Calculated properties

formula, space group, system, method, remark, result
lone Ru adatom at a square-microfaceted A step on Ag(111), -, -, PBEsol, "the same calculation in r2SCAN+rVV10 missed its lab check on barriers; the adatom is metastable, as it's lower once it enters or rearranges the surface", "hopping activation energy on the upper side of the step, on the terrace 0.065 eV; migration barrier along the step bottom, by hopping 0.536 eV; downhill hopping barrier across the step, from the upper edge 0.795 eV; EES (hopping), descent saddle relative to terrace saddle 0.765 eV; exchange barrier for interlayer transport down the step, measured from the upper-edge site 0.036 eV; EES (exchange), descent saddle relative to terrace saddle 0.006 eV"
Bi7Cu4S12, C2/m, "r²SCAN geometry, b < c < a setting", PBEsol + Boltzmann transport with a constant mean free path, the same calculation in r2SCAN missed its lab check; a component's sign depends on the scattering that is assumed; so anisotropic that a polycrystal's value can lie far from the mean, "ordinary RH at 295 K (low-field limit, directional average, negative if electron-like) -52.8 ×10⁻¹⁰ m³/C"